We ran TASK on r2SCAN geometries on InGaZnO4 (R3m) with Ge on 25% of the In sites (3.1×10²¹ cm⁻³) (crystal with Ga and Zn in separate layers, periodic array of neutral dopants, at the undoped r2SCAN lattice, no spin-orbit coupling) (remark: not checked against measurements) and found that its E$_{F}$ relative to the CB edge is 1.920 eV. We ran r2SCAN+rVV10 on the reaction O-H* + Ru(tmm)(CO)3 → O-Ru(CO)3(tmm·H)* (Ru(tmm)(CO)3 = tricarbonyl(trimethylenemethane)ruthenium) at a full inhibitor layer of aniline (bound by aniline + OH* → C6H6N* + H2O; 3.9 per nm²), less one molecule per cell, on amorphous Ta$_{2}$O$_{5}$ with 4.7 OH per 100 Å² of surface (1.27 nm² cell) (remark: one patch of a glass that a learned potential made; the slab has a lower form) and found that its reacting H–C bond distance at the saddle point is 1.28 Å, its reacting Ru–O bond distance at the saddle point is 3.03 Å, its reacting O–H bond distance at the saddle point is 1.50 Å and its reacting Ru–C bond distance at the saddle point is 2.37 Å. When an O atom (bonded to 3 Ga at 1.84 to 2.25 Å) in amorphous-phase Ga$_{2}$O$_{3}$ (defect-free, quenched sample 4) is calculated with r2SCAN meta-GGA (remark: such values missed their lab check; a learned potential made the glass), the C_Q(¹⁷O) is 6.05 MHz and the quadrupole asymmetry parameter η is 0.47. We ran rev-vdW-DF2//r2SCAN+rVV10 on the reaction PH2* → PH* + H* (decomposition of an adsorbed fragment; the group's H moves to a surface Ge atom that is two bonds from its site, and its P atom bonds to a surface Ge atom that is two bonds from its site) at the two atoms of one dimer (Ge-PH2 and Ge-H) on otherwise clean Si(001)-2×1, with its top layer of Ge (2.36 nm² cell) (remark: not checked against measurements; a state with two lone dangling bonds may have a lower, spin-polarized form) and found that its net energy change on reaction, ΔE is 0.66 eV. When a Li-for-Si substitution in 4H-SiC (4H polytype, quasi-cubic (k) Si site, charge -3, no free-carrier scattering, 1e20 defects/cm³) is calculated with HSE06 (partly with r2SCAN force constants) + T-matrix and Boltzmann transport (remark: the same calculation in r2SCAN missed its lab check on dopants that give free carriers; the defect's scattering is probably a little low), the mean inverse phonon lifetime at 2 THz from defect-induced force-constant changes alone is 0.15 ns⁻¹, the mean inverse phonon lifetime at 3 THz from defect-induced force-constant changes alone is 0.80 ns⁻¹, the mean inverse phonon lifetime at 4 THz from defect-induced force-constant changes alone is 2.9 ns⁻¹, the mean inverse phonon lifetime at 6 THz from defect-induced force-constant changes alone is 120 ns⁻¹, the mean inverse phonon lifetime at 8 THz from defect-induced force-constant changes alone is 110 ns⁻¹ and the mean inverse phonon lifetime at 12 THz from defect-induced force-constant changes alone is 130 ns⁻¹. When a neutral Li atom interacting with a neutral Ru atom in vacuum (lowest electronic state found, head-on collision, by centre-of-mass energy) is calculated with scalar-relativistic r2SCAN (remark: not checked against measurements), the minimum approach distance at an energy of 1 eV is 1.613 Å, the minimum approach distance at an energy of 3 eV is 1.430 Å, the minimum approach distance at an energy of 10 eV is 1.166 Å, the minimum approach distance at an energy of 30 eV is 0.944 Å, the minimum approach distance at an energy of 100 eV is 0.701 Å and the minimum approach distance at an energy of 300 eV is 0.4985 Å. When a neutral Ne atom interacting with a neutral Ca atom in vacuum (lowest electronic state found, relative to the separate atoms) is calculated with scalar-relativistic PBE0 (remark: not checked against measurements), the V(r = 0.4 Å) is 943.4 eV, the V(r = 0.45 Å) is 704.9 eV, the V(r = 0.5 Å) is 519.7 eV, the V(r = 0.6 Å) is 288.1 eV, the V(r = 0.7 Å) is 169.5 eV and the V(r = 0.8 Å) is 106.6 eV. We ran r2SCAN+rVV10 on Mg-substituted polar orthorhombic ZrO$_{2}$ with Mg on 3.12% of cation sites and 1.56% of the O sites vacant to compensate it (stress-free, one quasi-random Zr31MgO63 cell, uniform polarization reversal with oxygen crossing the cation planes, through Pbcm) (remark: this method missed its lab check; real films switch at far lower fields) and found that its intrinsic E$_{c}$ from the steepest slope of the path (forward) is 13.6 MV/cm and its intrinsic E$_{c}$ from the steepest slope of the path (backward) is 13.6 MV/cm. We ran HSE06 on r2SCAN geometries on an O atom (bonded to 2 In and 1 Ga at 1.82 to 2.22 Å) (the lower in coupling of 2 such) in low-density amorphous structure of InGaZnO$_{4}$ at 4.75 grams per cubic centimetre (defect-free, quenched sample 2) (remark: such values missed their lab check; a learned potential made the glass; the sign means little, as η is near 1) and found that its C_Q(¹⁷O) is -3.57 MHz. We ran transition-state theory on ωB97M(2)//PBE0-D3(BJ) on the gas-phase reaction ZnH(NEt2) → ZnH2 + EtN=CHMe (remark: not checked against measurements) and found that its lg(k∞/s⁻¹) at T = 200 °C is -5.3, its lg(k∞/s⁻¹) at T = 300 °C is -1.9 and its lg(k∞/s⁻¹) at T = 400 °C is 0.5. When a neutral Al atom interacting with a neutral Xe atom in vacuum (lowest electronic state found, relative to the separate atoms) is calculated with scalar-relativistic LDA (remark: not checked against measurements), the V(r = 2 Å) is 4.146 eV, the V(r = 2.2 Å) is 1.962 eV, the V(r = 2.4 Å) is 0.849 eV, the V(r = 2.6 Å) is 0.283 eV, the V(r = 2.8 Å) is 0.005 eV and the V(r = 3 Å) is -0.119 eV. When the reaction Al(C2H5)(CH3O)* → Al(C2H5)* + CH3O* on Al-terminated Al3Ta(110) is calculated with harmonic transition-state theory on r2SCAN+rVV10//rev-vdW-DF2 (remark: the same calculation in rev-vdW-DF2 missed its lab check on barriers; the saddle has no imaginary mode on a rigid slab), the log10(k$_{f}$/s⁻¹) at 200 °C is 5.9, the log10(k$_{f}$/s⁻¹) at 300 °C is 7.0, the log10(k$_{f}$/s⁻¹) at 400 °C is 7.8 and the 300 °C reverse rate constant per site at unit coverages, log10(k/s⁻¹) is 12.8. We ran RPBE//r2SCAN+rVV10 on the reaction IrCl2(CO)3* → IrCl2(CO)3(g) at the added Ir atom (originally bonded to 3 Ir) on Ir(111) with an adatom (1.59 nm² cell) (remark: not checked against measurements; a state may be metastable) and found that its ΔE$_{des}$ of the etch product is 2.15 eV. We ran HSE06 hybrid DFT on the N_O defect in a-In-Zn-O (In/Zn = 1/3) (at an O site originally bonded to Zn at 1.95 Å, Zn at 1.98 Å, Zn at 2.01 Å, In at 2.22 Å, Fermi level at the conduction band minimum, against ½N2 and ½O2) (remark: a learned potential made the glass; not checked against measurements, and a related check on crystals missed; one site in one model) and found that its formation energy in charge state +1 is 5.73 eV and its formation energy in charge state -1 is 3.66 eV. When an In atom (bonded to 5 O and 1 H; to 5 O without the defect; 1.83 Å from the defect) at interstitial H (charge -1; as H on metal; nearest metals Zn at 1.8 Å, In at 1.8 Å, Zn at 3.0 Å, Ga at 3.0 Å and In at 3.0 Å) in a-InGaZnO (In:Ga:Zn = 2:1:2) is calculated with HSE06 on r2SCAN geometries (remark: such values missed their lab check, which had only other elements; a learned potential made the glass; usually not the lowest form at this charge; includes a lasting rearrangement of the glass), the ¹¹⁵In quadrupolar coupling constant C_Q is 224 MHz. We ran r2SCAN+rVV10 on a zero-bias junction of FE ZrO$_{2}$(001) (Pca2_1) with O-terminated IrO$_{2}$(100) on both sides (8 cation planes thick, rutile IrO2 strained to fit the film, single domain, polarization counted from cubic fluorite, polarity named as it started) (remark: not checked against measurements) and found that its average out-of-plane polar cation–anion displacement in the bulk is 0.29 Å. We ran transition-state theory on HSE06-D3(BJ)//r2SCAN+rVV10 on the reaction O-[C3H9Si]* + Mo(NtBu)2(NMe2)2 → O-Mo(NtBu)2(NMe2)* + [C3H9Si]NMe2 (Mo(NtBu)2(NMe2)2 = bis(tert-butylimido)bis(dimethylamido)molybdenum) at a full inhibitor layer of (dimethylamino)trimethylsilane (bound by SiMe3(NMe2) + H* → SiC3H9* + C2H7N; 2.7 per nm²) on amorphous Al$_{2}$O$_{3}$ with 7.2 OH per 100 Å² of surface (1.11 nm² cell, gas at 10 Pa) (remark: not checked against measurements; one patch of a glass that a learned potential made; the slab has a lower form; with estimated vibrations) and found that its log10(k_−1/s⁻¹) for the reverse step at 250 °C is 4.4 and its log10 of the reaction probability per surface collision at 250 °C is -24.4. When diffusion of the Si vacancy along the coincidence interface of C54 TiSi2(001) with two sheets of graphene (matched at 1:4 surface cells, rotated by 0.1°, graphene strained by -2.8% and -3.4%, with a the shortest axis and c the longest) is calculated with r2SCAN+rVV10 (remark: the same calculation in r2SCAN missed its lab check; an idealized interface), the defect segregation energy, E$_{seg}$, from the TiSi$_{2}$ bulk to the boundary (negative for attraction) is -1.98 eV. We ran r2SCAN meta-GGA on an extra Ru atom in amorphous hydrogenated SiC (SiC:H) containing 42% H (charge -1, Fermi level at mid-gap, mean over cells' lowest sites) (remark: not checked against measurements; the glass is a bond-switching model) and found that its insertion energy relative to bulk Ru is 1.63 eV and its formation energy with μ_Ru set to the energy of an isolated Ru atom is -4.64 eV. We ran harmonic transition-state theory on r2SCAN+rVV10//rev-vdW-DF2 on the dissociation of BOC(CH$_{3}$)(CHC(CH$_{3}$)(O))* into acac* and B* on Ru(10$\bar{1}$5) (acac: acetylacetonate) (remark: the same calculation in rev-vdW-DF2 missed its lab check on barriers) and found that its log10(k$_{f}$/s⁻¹) at 200 °C is 4.5, its log10(k$_{f}$/s⁻¹) at 300 °C is 6.0, its log10(k$_{f}$/s⁻¹) at 400 °C is 7.0 and its 300 °C reverse rate constant per site at unit coverages, log10(k/s⁻¹) is 5.3. When the gas-phase dissociative ionization e⁻ + AlH2(NMe2) → AlH(NMe2)⁺ + H + 2 e⁻ is calculated with B2GP-PLYP-D3(BJ)//ωB97X-D3(BJ) (remark: not checked against measurements), the thermochemical threshold at 0 K is 10.18 eV. When the reaction CH$_{3}$CHF$_{2}$(g) + e⁻ → CH$_{3}$CHF⁻(g) + F(g) (parent molecule: 1,1-difluoroethane) is calculated with PBE0-D3(BJ)//ωB97X-D3(BJ) (remark: not checked against measurements), the thermochemical threshold at 0 K is 5.15 eV. We ran transition-state theory on r2SCAN+rVV10 on the reaction RuCp2 → C10H9Ru* + H* (by C-H scission, with further changes of bonds; RuCp2 = bis(cyclopentadienyl)ruthenium) on bare (001) face of TiSi$_{2}$ in the C54 structure (Strukturbericht notation) (1.57 nm² cell, gas at 10 Pa) (remark: this method missed its lab check on sticking probabilities; a higher saddle may lie on the way; other bonds change too; the slab has a lower form) and found that its log10(k_−1/s⁻¹) for the reverse step at 250 °C is 2.7 and its log10 of the reaction probability per surface collision at 250 °C is 0.0. When dissociation of adsorbed SiHI into SiI* and H* on Si-terminated t-WSi$_{2}$(112) (tetragonal) is calculated with optB88-vdW//rev-vdW-DF2 (remark: not checked against measurements), the energy change of the surface reaction, each species adsorbed on its own is -0.19 eV.